Simulation summary

| Formula | Space group | Functional | Lattice constant a [Å] | Lattice constant c [Å] |
|---|---|---|---|---|
| SrMgPdGe2 | No. 119 | r2SCAN | 4.318 | 11.15 |